[PBEsol] tetragonal intermetallic CaSc2Au3 [No. 123]: incompressibility = 91 GPa
[PBEsol] orthorhombic Ta5NbN6 (tantalum niobium nitride) [No. 44]: incompressibility = 328 GPa
[PET-OMat-S (machine-learned potential)] tetragonal intermetallic Zr2AuAl2 [No. 127]: incompressibility = 110 GPa
[PET-MAD-S 1.6 (machine-learned potential)] monoclinic ordered La2Se2.5S0.5 [No. 6]: incompressibility = 53 GPa
[HSE06] tetragonal CaCdMgSi2 (calcium cadmium magnesium silicide) [No. 119]: incompressibility = 60 GPa
[r2SCAN] W3Ti [Pm-3n]: incompressibility = 257 GPa
[PBEsol] tetragonal InLuOSe2 [No. 129]: incompressibility = 80 GPa
[SevenNet-0 (machine-learned potential)] tetragonal intermetallic Mo3Rh2Pt [No. 123]: incompressibility = 285 GPa
[PET-OMat-S (machine-learned potential)] MnRuAl [P4/nmm]: incompressibility = 205 GPa
[PET-MAD-S 1.6 (machine-learned potential)] cubic Rb2ZrF6 (rubidium zirconium fluoride) [No. 225]: incompressibility = 17 GPa
[PBEsol] orthorhombic InBPAs [No. 25]: incompressibility = 90 GPa
[PET-OMAD-S (machine-learned potential)] hexagonal CaO (calcium oxide) [No. 194]: incompressibility = 110 GPa; vs experiment: CaO (Fm-3m): bulk modulus = 112 GPa (300 K, adiabatic)